Computed values

With r2SCAN, we obtain for a (001)-cut slab of Au5Ag6Ga intermetallic (thickness ≈ 12 Å, indexed as {110} in the underlying tetragonal cell, Cd substituted for the outermost Ag) a DOS within ~0.2 eV of EF of 0.265 states/eV per atom.
Calculations on a 2D sheet of TaMoS4 (tantalum molybdenum sulfide) (#51) (3L) with LDA yield a DOS within ~0.2 eV of EF of 0.477 states/eV per atom.
With r2SCAN, we obtain for the (001) surface of Zr2InN (Cmcm) (9.2 Å film) a DOS within ~0.2 eV of EF of 0.527 states/eV per atom.
Calculations on the (101) facet of Ba5AgZn4 intermetallic (#123) (t_film = 11.8 Å) with PBEsol yield a DOS within ~0.2 eV of EF of 0.878 states/eV per atom.
With PBEsol, we obtain for a (100)-cut slab of ZnIn8 intermetallic (≈10-Å-thick layer, film plane {110} in the underlying cubic frame, outermost In exchanged for Al) a DOS within ~0.2 eV of EF of 0.506 states/eV per atom.
Calculations on In4GaTe4Se (#44) with r2SCAN yield a DOS within ~0.2 eV of EF of 0.461 states/eV per atom.
With rMS-RPBEl, we obtain for YTi2Al4 intermetallic (#139) a DOS within ~0.2 eV of EF of 0.920 states/eV per atom.
With PBEsol, we obtain for MgPt2Si2 (C2/m) a DOS within ~0.2 eV of EF of 0.275 states/eV per atom, a Hill shear modulus of 57.46 GPa, a Hill Young's modulus EH of 152.5 GPa, a ν_VRH of 0.327, a longitudinal sound velocity vl (polycrystalline) of 4.836 km s⁻¹ and an isotropic aggregate VS of 2.452 km s⁻¹.
Calculations on HfTiCu intermetallic (#129) with MS0 yield a DOS within ~0.2 eV of EF of 0.518 states/eV per atom.
With r2SCAN, we obtain for the (100) facet of IrB2 (iridium boride) (#59) (t_film = 7.8 Å) a DOS within ~0.2 eV of EF of 0.219 states/eV per atom.
With PBEsol, we obtain for the (10-10) facet of Rh2Ga2Ge (rhodium gallium germanide) (#164) (t_film = 7.2 Å) (remark: doubtful) a DOS within ~0.2 eV of EF of 0.499 states/eV per atom.
Calculations on TaNbSe8 (tantalum niobium selenide) (#89) with PBEsol yield a DOS within ~0.2 eV of EF of 0.260 states/eV per atom.
With LDA, we obtain for the (110) facet of Li2CaGe (lithium calcium germanide) (#225) (t_film = 6.9 Å) a DOS within ~0.2 eV of EF of 0.265 states/eV per atom.
With LDA, we obtain for the (11-20) facet of NiB4 (nickel boride) (#166) (t_film = 10.1 Å) a DOS within ~0.2 eV of EF of 0.231 states/eV per atom.
Calculations on TiMoC2 (titanium molybdenum carbide) (#166) with BEEF-vdW yield a DOS within ~0.2 eV of EF of 0.341 states/eV per atom and an average electron speed at the Fermi level of 5.116 10⁵ m/s.
Calculations on a (110)-cut slab of CaLa intermetallic (≈10-Å-thick layer, film plane {100} in the underlying cubic frame, outermost Ca exchanged for Ba) with PBEsol yield a DOS within ~0.2 eV of EF of 1.687 states/eV per atom.